ordered W0.5Mo0.5Ru3 in P-3m1, No. 164 by PBEsol => bulk elastic modulus 335 GPa
Y6In2N in Fm-3m, No. 225 by PET-OMat-S (machine-learned potential) => bulk elastic modulus 61 GPa